Compound & Symmetry & Case & Theory & Work function [eV] & experimental value \\
\hline
MnP-type nickel monosilicide(001) & - & 5.5 Å slab & vdW-DF-cx & 4.44 & NiSi (Pnma): work function = 4.84 eV \\
fcc copper(001) & - & 8.9 Å slab & DFT-PBE & 4.51 & work function = 4.59 eV (fcc, single crystal, (001) face) \\
trigonal Al2Si2Y(11-20) & P-3m1 & 4.2 Å slab & r2SCAN+SOC & 3.97 & - \\
RhPb2 & I4/mcm & (101) surface, 11.0 Å film & DFT-PBEsol & 4.10 & - \\
tetragonal LaNi2SiSn(100) & I4mm & 6.4 Å slab & DFT-PBEsol & 3.42 & - \\
rock-salt ZnO & Fm-3m & (110) surface, 9.2 Å film & PBE+D3 & 5.27 & ZnO (wurtzite, P63mc): work function = 4.5 eV (nominal, varies with doping and surface) \\
GeSb2Se2Te2 & R-3m & (10-11) surface, 7.1 Å film & DFT-PBEsol & 4.60 & - \\
tetragonal As2BaCoNi(100) & I-4m2 & 7.9 Å slab & DFT-PBEsol & 3.58 & - \\
cubic HgLi3(110) & Fm-3m & 9.2 Å slab & DFT-PBE & 3.29 & - \\
orthorhombic iron monoboride(001) & Cmcm & 4.4 Å slab & DFT-PBE & 4.78 & FeB (Pnma): work function = 3.6 eV \\
orthorhombic HfNZr(100) & Pmn21 & 4.9 Å slab & DFT (r2SCAN) & 3.44 & - \\
AgAu5 & - & thin (100)-oriented layer, approx. thickness: 14 Å, orientation: {111} (parent cubic basis), substitution: Pt for outermost Au & PBEsol+SOC & 5.69 & - \\
rhombohedral AlCu(11-20) & R-3m & 4.1 Å slab & DFT (r2SCAN) & 4.63 & - \\
orthorhombic ruthenium diboride(100) & - & 7.1 Å slab & DFT-PBEsol & 4.98 & - \\
CoCu4 & - & thin (100)-oriented layer, approx. thickness: 7 Å, orientation: {211} (parent cubic basis), substitution: Ag for outermost Cu & DFT (r2SCAN) & 4.44 & - \\
CuO & P42/mmc & (101) surface, 12.8 Å film & DFT-PBE & 5.42 & CuO (C2/c): work function = 5.34 eV (photoelectric threshold of semiconductor, surface possibly not fully clean) \\
Sb2Se2Te & - & Br_Te center in a sheet, on 1 of 7 sublattice sites & DFT-PBE & 4.45 & - \\
tetragonal CuZr2(001) & I4/mmm & 16.6 Å slab & DFT-PBEsol & 4.01 & - \\
C54 titanium disilicide(100) & - & 3.6 Å slab & DFT-PBEsol & 3.95 & TiSi2 (Fddd): work function = 3.95 eV \\
hexagonal AuCu(11-20) & P-6m2 & 8.6 Å slab & DFT-PBE & 4.81 & - \\
Ti2C & R-3m & (11-20) surface, 7.6 Å film & DFT-PBE & 3.09 & - \\
TiCrI6 & R3 & sheet, 3 layers & PBE+D3(BJ) & 4.75 & - \\
MnPTe3 & - & Si_P center in a sheet, on 1 of 6 sublattice sites & DFT-PBE & 4.53 & - \\
NbSe2Te2W & - & nanosheet & DFT-PBE & 4.92 & - \\
trigonal Co2Fe(0001) & P-3m1 & 6.2 Å slab & DFT-PBE & 4.91 & - \\
cubic CuLiPd2(110) & Fm-3m & 8.5 Å slab & DFT (r2SCAN) & 4.45 & - \\
orthorhombic CN2Nb2Ta(001) & Immm & 18.7 Å slab & DFT-PBEsol & 3.48 & - \\
trigonal CGe3(11-20) & P3m1 & 5.3 Å slab & DFT (LDA) & 5.04 & - \\
hexagonal Cu2InSb(11-20) & P-6m2 & 6.3 Å slab & AM05 & 4.45 & - \\
orthorhombic Au2P2Pb(110) & Cmcm & 9.5 Å slab & DFT (LDA) & 4.70 & - \\
cubic aluminium(001) & Fm-3m & 22.1 Å slab & r2SCAN+D3(BJ) & 4.37 & work function = 4.41 eV (fcc, (001) face) \\
orthorhombic PtSiTi(010) & Pnma & 5.7 Å slab & DFT (r2SCAN) & 4.66 & - \\